| Compound | Space group | System | Method | Remark | Result |
|---|---|---|---|---|---|
| stibnite Sb2S3 | - | Li substituting for Sb, at the 4c position, 6 × S at ⟨d⟩ = 2.84 Å, under the growth limit most favourable to the dopant (Δμ_Li = -2.38 eV, Δμ_Sb = -0.8 eV, zero = pure element) | r²SCAN+rVV10 with HSE06 band edges | a lower state may be missing; not checked against measurements | formation energy with Fermi level at valence band top (charge 0) 0.86 eV; formation energy with Fermi level at valence band top (charge -2) 1.89 eV; formation energy with Fermi level in mid gap 0.07 eV |
| decomposition of surface-bound CHC(O)CHCC to surface-bound CCCHC(C)O and hydrogen adatom on Rh(100) | - | - | RPBE//rev-vdW-DF2 | - | activation barrier from the adsorbed reactant 0.53 eV |
| Ge(100)-(2×1), with one H on each dimer atom | - | etch step (*Ge)2(*GeH)GeCl + HCl(g) → (*Ge)(*GeH)GeCl2 + *GeH (HCl breaking the Ge-Ge back bond), 1.28 nm² cell | rev-vdW-DF2//r²SCAN+rVV10 | r2SCAN+rVV10 missed its lab check on barriers | activation barrier (from the adsorbed state) 1.42 eV; transition-state energy (relative to the separated reactants) 1.11 eV; reverse barrier 0.98 eV; overall barrier (largest rise from any state to a later one) 1.42 eV |
| pristine ZrN(100) | - | ordered monolayer of the thiol C8H18S (R-SH → RS* + ½ H2, R = octyl), 4.77 molecules per square nanometre, with 1 in the computational cell | rev-vdW-DF2 | this kind of calculation missed its lab check | monolayer thickness (from the uncoated surface's top atom to the molecules', not counting H) 11.1 Å |
| wurtzite ZnO | - | Cu–N defect pair (Cu_Zn–N_O), charge +3, spin 1/2, about Cs symmetry, nucleus: O with 4 Zn at 1.91 to 2.10 Å, 4.01 Å from the atom with the most spin | HSE06 | may be spin-contaminated | isotropic ¹⁷O hyperfine coupling a 8.46 MHz; axial ¹⁷O hyperfine coupling b (A∥ = a + 2b) 2.46 MHz; quadrupole coupling eQVzz/h of ¹⁷O -0.94 MHz; field-gradient asymmetry η 0.03; net spin on the atom (in its Voronoi cell) -0.013 electrons; net s spin on the atom (in its PAW sphere) -0.001 electrons |
| a-InGaZnO (In:Ga:Zn = 4:1:1) | - | Zn atom (bonded to 5 O; 3.37 Å from the defect) at interstitial H (charge +1; as a hydroxyl; nearest metals Zn at 2.5 Å, In at 2.6 Å, In at 2.6 Å, In at 3.3 Å and Zn at 3.4 Å) | r²SCAN | not checked against measurements; a learned potential made the glass; without the cell's charged background, about 0.2 eV higher per unit of positive charge; with the core hole its sign may differ | initial-state Zn 1s binding-energy shift (relative to its element's mean in the defect-free film) -0.34 eV; initial-state Zn 1s binding-energy shift (relative to the same atom without the defect) -0.01 eV |
| Ta2N | P-31m, no. 162 | Ar_i diffusion, at the energy maximum along the (001) in-plane migration path, 6 Ta and 4 N around Ar | r²SCAN | - | vibrational energy ħω of Ar in the fixed host (lower of two modes across the path) 33 meV; vibrational energy ħω of Ar in the fixed host (higher of two modes across the path) 44 meV |
| Al2SiO5 glass | - | one Ne atom, at one cell's bottleneck, in a ring of 4 Al, 2 Si and 6 O atoms, centred 1.86 Å from the nearest atom of the undisturbed glass, closest contact Ne to O 2.25 Å | rev-vdW-DF2 on r²SCAN+rVV10 geometries | not checked against measurements; a learned potential made the glass | barrier to permeation (highest point of the easiest path through the glass, relative to the free gas) 1.82 eV; barrier to diffusion (highest point of the easiest path through the glass, relative to the lowest site) 1.81 eV |
| Pd substituting for Cu in amorphous Cu50Zr50 | - | sample mean, one value per site | RPBE on r²SCAN geometries | the same calculation in r2SCAN missed its lab check; a learned potential made the glass; some hops end in hardly any well; sites were chosen for an easy hop of the host's atom | activation energy of the vacancy hop relative to Cu's own (barrier difference less binding) -0.18 eV |
| amorphous In-Ga oxide (In:Ga = 1:5) | - | O atom (bonded to 1 In and 2 Ga at 1.85 to 2.16 Å), defect-free, quenched sample 4 | LAK on r²SCAN geometries | such values missed their lab check; a learned potential made the glass | quadrupole coupling C_Q of ¹⁷O 5.49 MHz |
| initially bare rutile TiO2(110), after replacing 7.8 O per nm² by S | - | cell area 1.15 nm² | r²SCAN+rVV10 | sensitive to the slab's thickness | number of broken back bonds in the cell 0 |
| heterobilayer of HfSSe over GaSe, AbbA CbA stacked, with the HfSSe layer's Se, Hf and S planes in that order going up | - | stacking sequence read from the bottom up, capital letters denote anions, lattice-matched by strain | optB86b-vdW | not checked against measurements | calculated band gap 0.8 eV |
| HfZrO4 | Pc | Al on Zr's site next to Si on Hf's site, polar orthorhombic phase, Hf and Zr in alternate (001) planes, charge 0, spin 1/2, about C1 symmetry, nucleus: Zr with 7 O at 2.03 to 2.33 Å, 3.58 Å from the atom with the most spin | HSE06 | a lower, rearranged state exists; the isotropic part is numerically unsure by about 3 MHz; the isotropic part lacks core polarization | principal ⁹¹Zr hyperfine value (smallest in size) 2.36 MHz; principal ⁹¹Zr hyperfine value (middle in size) 2.90 MHz; principal ⁹¹Zr hyperfine value (largest in size) 3.19 MHz |
| zinc-blende ZnTe | - | Mg substituting for Zn, charge state q = 0 | PBEsol | - | on-site force constant of Mg (in any direction) 5.6 eV/Å² |
| bare Co(0001) | - | reaction AlCl3 → AlCl2* + Cl* (dissociative adsorption), 0.84 nm² cell | rev-vdW-DF2//r²SCAN+rVV10 | r2SCAN+rVV10 missed its lab check on barriers; a barrierless path may exist; a higher saddle may lie on the way; other bonds change too; the saddle covers only a later part of the step; the saddle covers only part of the step; the saddle may be that of another motion | reverse barrier 0.30 eV |
| Ni on the Cu site at the (112)[1-10] symmetric tilt grain boundary of θ-CuAl2 | - | solute coverage of 1.21 nm⁻² | r²SCAN | not checked against measurements; may include another fault beside the boundary; a lower structure may exist | segregation energy from the same sort of site in bulk CuAl2 (negative if bound) (most stable site) -0.29 eV |
| monoclinic HfO2 | P21/c, no. 14 | C–Zr defect pair (C_O–Zr_Hf), charge -1, spin 1/2, on the O site with 4 Hf at a mean 2.20 Å, about C1 symmetry, nucleus: O with 4 Hf at 2.13 to 2.28 Å, 2.66 Å from the atom with the most spin | r²SCAN on HSE06 geometries | this charge is never the stable one; in a test radical the isotropic part was over 25% off the all-electron value | isotropic ¹⁷O hyperfine coupling a -9.86 MHz; axial ¹⁷O hyperfine coupling b (A∥ = a + 2b) -4.86 MHz |
| alpha-Al2O3 | R-3c | Zn on Al's site next to a vacancy of Al, charge -2, spin 1, about C1 symmetry, nucleus: O with 3 Al at 1.87 to 1.93 Å, with the most spin | HSE06 | - | isotropic ¹⁷O hyperfine coupling a -25.8 MHz; axial ¹⁷O hyperfine coupling b (A∥ = a + 2b) -61.3 MHz; quadrupole coupling eQVzz/h of ¹⁷O -13.1 MHz; field-gradient asymmetry η 0.20; net spin on the atom (in its Voronoi cell) 0.787 electrons; net s spin on the atom (in its PAW sphere) 0.012 electrons |
| one Nb adatom at the A step of Ru(0001), the step with a square microfacet | - | - | RPBE | the same calculation in r2SCAN+rVV10 missed its lab check on barriers | hopping barrier on the upper terrace 0.444 eV; hopping barrier along the step's foot 0.835 eV; barrier for descending the step by a hop, from its upper edge 0.849 eV; Ehrlich-Schwoebel barrier by a hop (descent saddle less terrace saddle) 0.751 eV; barrier for descending the step by exchange, from its upper edge 0.289 eV; Ehrlich-Schwoebel barrier by exchange (descent saddle less terrace saddle) 0.190 eV |
| SiO2(101) (α-cristobalite, 4.9 single silanols/nm²) | - | band of the bend of OH bonded to Si (mixed with the bend of OH bonded to Ge; the highest in wavenumber of 3 such; one mode per cell) at the reacting site before the step Ge-O-H* + Hf(NMe2)4 → Ge-O-Hf(NMe2)3* + HNMe2 (earlier: GeCl4 binds at O-H and loses Cl as HCl, then H2O replaces the grafted group's Cl with OH, releasing HCl (three times)), simulation cell of 1.6 nm² | PBEsol | not checked against measurements | infrared intensity (per cell, field normal to the surface) 5.6 km/mol |
| reaction MoOCl4(g) + 3 HCOOH(g) → Mo(s) + 3 CO2(g) + 4 HCl(g) + H2O(g) | - | - | ωB97M-V with measured sublimation enthalpies | this method missed its lab check | reaction enthalpy at 298 K -1.50 eV |
| wurtzite BeO | P63mc, no. 186 | Ga substituting for Be, charge state +1 | PBEsol (partly with r²SCAN force constants) + T-matrix | not checked against measurements; the defect's scattering is probably a little low; a charged defect's resonance can depend on the cell's size | lowest resonant phonon-scattering frequency (sharp or broad, from the scattering phase shifts) 5.0 THz |
| S diffusion along the Σ7 (321)[-111] symmetric tilt grain boundary in fcc Ir | - | - | RPBE | the same calculation in r2SCAN missed its lab check | energy of the substitutional S above the most stable state of S there 0.00 eV; energy of the pair of substitutional S and a vacancy on Ir sites above the most stable state of S there 0.64 eV; energy of the S interstitial or interstitialcy above the most stable state of S there 1.02 eV |
| 4H-SiC | P63mc, no. 186 | B–vacancy defect pair (B_C–v_Si), Si at the h site, C at the k site, total moment 1 μB for q = +2 and 0 μB for q = +1, metastable geometry for q = +1 | HSE06 | it has rearranged away from the named sites; a lower state was found; one charge is never the lowest (negative U); the same atoms are lower as another defect | transition level above valence band (+2/+1) 1.32 eV; transition level below conduction band (+2/+1) 1.82 eV |
| Ca-doped polar orthorhombic ZrO2 (Pca2₁) with Ca on 6.25% of cation sites and charge-compensating vacancies on 3.12% of O sites | - | on a (001) polar-phase template at +2% epitaxial strain, in its own energetically favored orientation, one Zr30Ca2O62 quasirandom configuration | PBEsol | not checked against measurements | shortest edge of the pseudocubic cell 5.021 Å; middle edge of the pseudocubic cell 5.180 Å; longest edge of the pseudocubic cell 5.310 Å |
| ZrO2(-111) (monoclinic, hydroxylated, bridging OH at 4.5 nm⁻²) | - | surface Zr atom (bonded to 6 O, and to O of the adsorbate; 1.5 Å below the adsorbate-free surface's top heavy atom) beside intact adsorbed EtCOOH, surface concentration Γ = 0.75 nm⁻² | r²SCAN ΔSCF on r²SCAN+rVV10 geometries | its lab check passed, but had no case like this; its calibration, in a metal, may not carry over; at best metastable, as a reacted form is lower; a bond of the surface opens; less sure for a transition metal in a compound | core-level Zr 3d5/2 binding energy (from the vacuum level of the adsorbate-free surface, calibrated to one measured line) 186.20 eV |
| reaction Al(acac)I* → Al(acac)* + I* on Al/Cu-terminated η2-CuAl(001) (axes b < c < a) | - | acac: acetylacetonate | rev-vdW-DF2 | - | Al-I distance in the transition state (breaking bond) 3.22 Å; magnitude of the transition state's imaginary frequency (rigid slab) 20 cm-1; net Bader charge on the adsorbate in the transition state -1.72 e; zero-point correction to the forward barrier -0.02 eV |
| TiB2 | P6/mmm, no. 191 | structure type AlB2, tensile axis ∥ [0001], other σ_ij = 0 | RPBE | past the first instability in r2SCAN | true tensile stress (at 27.5% tensile strain) 56.9 GPa; true tensile stress (at 30% tensile strain) 57.8 GPa; true tensile stress (at 32.5% tensile strain) 58.1 GPa; true tensile stress (at 35% tensile strain) 57.8 GPa; true tensile stress (at 37.5% tensile strain) 57.0 GPa; true tensile stress (at 40% tensile strain) 55.9 GPa |
| Mo atom inserted into amorphous ZrO2 | - | midgap Fermi level | r²SCAN | not checked against measurements; a learned potential made the glass | most stable charge state 4 e |
| amorphous gallium zinc oxide with an atomic Ga:Zn ratio of 5:1 | - | Ga atom (bonded to 4 O at 1.78 to 1.85 Å), pristine, quenched model 4 | r²SCAN with semicore states | such values missed their lab check; a learned potential made the glass | quadrupole coupling C_Q of ⁷¹Ga -13.8 MHz |
| F atom loss from gaseous Mo(SiH3)F5 to form Mo(SiH3)F4 | - | - | CCSD(T)//ωB97X-D3(BJ) | not checked against measurements; some of this molecule's thresholds have a large triples correction | bond dissociation energy at 0 K 3.51 eV |
| amorphous SiO2 with one OH group to six Si (modelled as Si36O75H6) | - | reaction Si-OH + H2S → Si-SH + H2O of one molecule with one Si-OH bond, at one 1.61 Å bond picked for a low transition state, with the attacked Si bonded to 4 O, and the leaving O to 1 H and 1 Si at an angle of 119° to the bond | transition-state theory on r²SCAN+rVV10 | not checked against measurements; the glass is a bond-switching model; the highest of 2 saddles; no tunnelling or back reaction | log10 of the prefactor in s⁻¹ (including the zero-point term, 25 °C) 11.0; log10 of the rate constant in s⁻¹ (once the molecule is beside the bond, 400 °C) -2.2; log10 of the rate per bond in s⁻¹ (in equilibrium with the gas at 1 bar, 400 °C) -4.8; log10 of the prefactor in s⁻¹ (including the zero-point term, 400 °C) 10.6; log10 of the rate constant in s⁻¹ (once the molecule is beside the bond, 900 °C) 3.1; log10 of the rate per bond in s⁻¹ (in equilibrium with the gas at 1 bar, 900 °C) -0.5 |